| Formula | Symmetry | Case | Theory | Net spin moment of the cell [μB] | Largest spin moment on one atom [μB] | Largest orbital moment on one atom, in size [μB] |
|---|---|---|---|---|---|---|
| Mg2CdSe3 | Cc | As substituting for Se (site 3 of 3), 5.56% As | PBEsol+SOC | 0.988 | 0.268 | 0.044 |